Calculated properties

a-SiO₂ with an OH site density of 4.1 sites/nm², MoO2Cl2 adsorbed on a full inhibitor layer of 1,3-diisopropylimidazol-2-ylidene (bound by IiPr + H* → C9H17N2*; 0.7 per nm²), 1.45 nm² supercell / transition-state theory on rev-vdW-DF2//r²SCAN+rVV10 (remark: not checked against measurements; one patch of a glass that a learned potential made; the slab has a lower form; with estimated vibrations) / Arrhenius activation energy of molecular desorption (400 °C): 1.16 eV / log10 of the rate constant of molecular desorption in s⁻¹ (250 °C): 6.1 / log10 of the rate constant of molecular desorption in s⁻¹ (400 °C): 8.6 / log10 of the rate constant of molecular desorption in s⁻¹ (550 °C): 10.2